According to LAK with a full core hole on r2SCAN geometries, an O atom (neighbours Ga at 1.86 Å (which has 4 O), In at 2.06 Å (5 O), In at 2.20 Å (5 O)) in amorphous InGaZnO₄ generated with a cooling rate of 3 K/ps (defect-free quenched model 2 in its rearranged, lower-energy state, convolved with a 1 eV broadening function, energy axis calibrated on the observed ZnO peak) (remark: not checked against measurements; a learned potential made the glass) has a X-ray absorption cross-section σ at O K-edge peak 1 of 3 of 0.77 Mb, a cross section at the 2nd of 3 maxima in the O K-edge NEXAFS of 0.99 Mb and a photoabsorption cross-section σ at the 3rd of 3 O K-edge peaks of 0.58 Mb. At the LAK with a full core hole on r2SCAN geometries level, an O atom (neighbours Ga at 1.87 Å (which has 4 O), Zn at 1.88 Å (3 O), Zn at 1.91 Å (4 O); 2.86 Å from the defect) at an O vacancy (charge +2; the missing O was bonded to 2 In and 2 Zn; nearest metals In at 2.4 Å, Zn at 2.5 Å, Zn at 2.5 Å, In at 2.7 Å and Zn at 3.0 Å) in amorphous mixed oxide of indium, gallium and zinc in the atomic proportions 5:1:3 (1 eV smearing, energy calibration from the experimental ZnO peak position) (remark: not checked against measurements; a learned potential made the glass) shows a X-ray absorption cross-section σ at O K-edge peak 1 of 4 of 0.88 Mb, a cross section at the 2nd of 4 maxima in the O K-edge NEXAFS of 0.83 Mb, a photoabsorption cross-section σ at the 3rd of 4 O K-edge peaks of 0.51 Mb and an O K-edge XAS peak cross-section (peak 4 of 4) of 0.42 Mb. At the r2SCAN with half a core hole level, an O atom (neighbours Zn at 1.96 Å (which has 4 O), In at 2.05 Å (4 O), In at 2.14 Å (5 O); 2.45 Å from the defect) at an O vacancy (charge +2; the missing O was bonded to 2 In and 1 Ga; nearest metals In at 2.2 Å, Ga at 2.5 Å, In at 2.5 Å, Zn at 3.4 Å and In at 3.9 Å) in amorphous mixed oxide of indium, gallium and zinc in the atomic proportions 1:1:2 (1 eV smearing, energy calibration from the experimental ZnO peak position) (remark: not checked against measurements; a learned potential made the glass; includes a lasting rearrangement of the glass) shows a X-ray absorption cross-section σ at O K-edge peak 1 of 2 of 0.74 Mb and a cross section at the 2nd of 2 maxima in the O K-edge NEXAFS of 1.10 Mb. At the r2SCAN with half a core hole level, an O atom (neighbours Ga at 1.82 Å (which has 4 O), Zn at 1.97 Å (4 O), In at 2.09 Å (5 O)) in amorphous mixed oxide of indium, gallium and zinc in the atomic proportions 1:3:2 (pristine structure from quench run 2, 1 eV line broadening, absolute energy scale set by the measured peak of ZnO) (remark: not checked against measurements; a learned potential made the glass) shows a X-ray absorption cross-section σ at O K-edge peak 1 of 3 of 1.13 Mb, a cross section at the 2nd of 3 maxima in the O K-edge NEXAFS of 1.04 Mb and a photoabsorption cross-section σ at the 3rd of 3 O K-edge peaks of 0.55 Mb. According to r2SCAN with a full core hole, an O atom (neighbours In at 2.01 Å (which has 5 O), In at 2.08 Å (6 O), In at 2.16 Å (5 O); 2.69 Å from the defect) at an O vacancy (charge +2; the missing O was bonded to 2 In and 2 Zn; nearest metals Zn at 2.2 Å, In at 2.4 Å, In at 2.5 Å, Zn at 2.7 Å and Ga at 3.4 Å) in amorphous mixed oxide of indium, gallium and zinc in the atomic proportions 3:1:1 (1 eV smearing, energy calibration from the experimental ZnO peak position) (remark: not checked against measurements; a learned potential made the glass) has a X-ray absorption cross-section σ at O K-edge peak 1 of 4 of 0.80 Mb, a cross section at the 2nd of 4 maxima in the O K-edge NEXAFS of 0.83 Mb, a photoabsorption cross-section σ at the 3rd of 4 O K-edge peaks of 0.58 Mb and an O K-edge XAS peak cross-section (peak 4 of 4) of 0.38 Mb. At the r2SCAN with a full core hole level, an O atom (neighbours Zn at 2.02 Å (which has 4 O), Zn at 2.05 Å (4 O), Zn at 2.11 Å (4 O), In at 2.13 Å (5 O); 2.62 Å from the defect) at an O vacancy (charge 0; the missing O was bonded to 2 In, 1 Ga and 1 Zn; nearest metals In at 1.7 Å, Zn at 1.9 Å, In at 2.5 Å, Ga at 2.6 Å and Zn at 3.5 Å) in amorphous In-Ga-Zn oxide (In:Ga:Zn = 4:2:3) (1 eV broadening, energy scale calibrated to ZnO's measured peak) (remark: not checked against measurements; a learned potential made the glass; it may ionize in a larger cell) shows a X-ray absorption cross-section σ at O K-edge peak 1 of 3 of 1.08 Mb, a cross section at the 2nd of 3 maxima in the O K-edge NEXAFS of 0.73 Mb and a photoabsorption cross-section σ at the 3rd of 3 O K-edge peaks of 0.44 Mb. According to r2SCAN with a full core hole, an O atom (neighbours Ga at 1.87 Å (which has 5 O), Zn at 1.97 Å (3 O), Zn at 2.04 Å (4 O), In at 2.40 Å (6 O); 2.4 Å from the defect) at an O vacancy (charge 0; the missing O was bonded to 1 Ga and 3 Zn; nearest metals Zn at 1.5 Å, Zn at 1.6 Å, Zn at 1.6 Å, Ga at 2.7 Å and In at 3.5 Å) in amorphous mixed oxide of indium, gallium and zinc in the atomic proportions 1:2:1 (1 eV smearing, energy calibration from the experimental ZnO peak position) (remark: not checked against measurements; a learned potential made the glass) has a X-ray absorption cross-section σ at O K-edge peak 1 of 3 of 1.31 Mb, a cross section at the 2nd of 3 maxima in the O K-edge NEXAFS of 0.77 Mb and a photoabsorption cross-section σ at the 3rd of 3 O K-edge peaks of 0.56 Mb. According to r2SCAN with a full core hole, an O atom (neighbours Zn at 1.88 Å (which has 4 O), In at 2.15 Å (5 O), In at 2.19 Å (5 O)) in amorphous mixed oxide of indium, gallium and zinc in the atomic proportions 2:1:1 (pristine structure from quench run 4, 1 eV line broadening, absolute energy scale set by the measured peak of ZnO) (remark: not checked against measurements; a learned potential made the glass) has a X-ray absorption cross-section σ at O K-edge peak 1 of 3 of 1.10 Mb, a cross section at the 2nd of 3 maxima in the O K-edge NEXAFS of 0.52 Mb and a photoabsorption cross-section σ at the 3rd of 3 O K-edge peaks of 0.40 Mb. At the r2SCAN with half a core hole level, an O atom (neighbours In at 2.07 Å (which has 6 O), In at 2.12 Å (6 O), In at 2.21 Å (6 O), Zn at 2.30 Å (5 O)) in amorphous mixed oxide of indium, gallium and zinc in the atomic proportions 10:1:1 (pristine structure from quench run 3, 1 eV line broadening, absolute energy scale set by the measured peak of ZnO) (remark: not checked against measurements; a learned potential made the glass) shows a X-ray absorption cross-section σ at O K-edge peak 1 of 3 of 1.18 Mb, a cross section at the 2nd of 3 maxima in the O K-edge NEXAFS of 0.91 Mb and a photoabsorption cross-section σ at the 3rd of 3 O K-edge peaks of 0.87 Mb. At the LAK with a full core hole on r2SCAN geometries level, an O atom (neighbours In at 2.09 Å (which has 5 O), In at 2.19 Å (6 O), In at 2.28 Å (6 O), In at 2.34 Å (5 O); 2.37 Å from the defect) at an O vacancy (charge +2; the missing O was bonded to 3 In and 1 Zn; nearest metals Zn at 2.1 Å, In at 2.2 Å, In at 2.5 Å, In at 2.7 Å and Zn at 3.4 Å) in amorphous oxide of In and Zn in the atomic ratio 1:1 (1 eV smearing, energy calibration from the experimental ZnO peak position) (remark: not checked against measurements; a learned potential made the glass) shows a X-ray absorption cross-section σ at O K-edge peak 1 of 4 of 1.07 Mb, a cross section at the 2nd of 4 maxima in the O K-edge NEXAFS of 0.68 Mb, a photoabsorption cross-section σ at the 3rd of 4 O K-edge peaks of 0.65 Mb and an O K-edge XAS peak cross-section (peak 4 of 4) of 0.38 Mb. According to r2SCAN with a full core hole, an O atom (neighbours In at 2.07 Å (which has 5 O), In at 2.08 Å (6 O), In at 2.14 Å (6 O)) in amorphous In2O3 (defect-free, quenched sample 2, 1 eV broadening, energy scale calibrated to ZnO's measured peak) (remark: not checked against measurements; a learned potential made the glass) has a X-ray absorption cross-section σ at O K-edge peak 1 of 2 of 0.81 Mb and a cross section at the 2nd of 2 maxima in the O K-edge NEXAFS of 0.95 Mb. At the r2SCAN with half a core hole level, an O atom (neighbours Zn at 2.00 Å (which has 4 O), Zn at 2.01 Å (5 O), In at 2.17 Å (5 O), Zn at 2.20 Å (5 O)) in amorphous In-Zn oxide (In:Zn = 1:3) (defect-free, quenched sample 2, 1 eV broadening, energy scale calibrated to ZnO's measured peak) (remark: not checked against measurements; a learned potential made the glass) shows a X-ray absorption cross-section σ at O K-edge peak 1 of 3 of 0.92 Mb, a cross section at the 2nd of 3 maxima in the O K-edge NEXAFS of 1.10 Mb and a photoabsorption cross-section σ at the 3rd of 3 O K-edge peaks of 0.37 Mb. At the LAK with a full core hole on r2SCAN geometries level, an O atom (neighbours Ga at 1.85 Å (which has 4 O), Ga at 1.85 Å (4 O), Zn at 2.02 Å (3 O); 3.46 Å from the defect) at an O vacancy (charge 0; the missing O was bonded to 1 Ga and 2 Zn; nearest metals Ga at 1.5 Å, Zn at 1.6 Å, Zn at 2.6 Å, Ga at 2.9 Å and Zn at 3.7 Å) in amorphous mixed oxide of indium, gallium and zinc in the atomic proportions 1:3:6 (1 eV smearing, energy calibration from the experimental ZnO peak position) (remark: not checked against measurements; a learned potential made the glass; includes a lasting rearrangement of the glass) shows a X-ray absorption cross-section σ at O K-edge peak 1 of 3 of 0.87 Mb, a cross section at the 2nd of 3 maxima in the O K-edge NEXAFS of 1.09 Mb and a photoabsorption cross-section σ at the 3rd of 3 O K-edge peaks of 0.37 Mb. At the r2SCAN with half a core hole level, an O atom (neighbours Ga at 1.82 Å (which has 4 O), Ga at 1.87 Å (4 O), Zn at 2.02 Å (5 O)) in amorphous mixed oxide of indium, gallium and zinc in the atomic proportions 1:1:4 (defect-free quenched model 2 in its rearranged, lower-energy state, convolved with a 1 eV broadening function, energy axis calibrated on the observed ZnO peak) (remark: not checked against measurements; a learned potential made the glass) shows a X-ray absorption cross-section σ at O K-edge peak 1 of 4 of 1.12 Mb, a cross section at the 2nd of 4 maxima in the O K-edge NEXAFS of 1.11 Mb, a photoabsorption cross-section σ at the 3rd of 4 O K-edge peaks of 0.50 Mb and an O K-edge XAS peak cross-section (peak 4 of 4) of 0.52 Mb.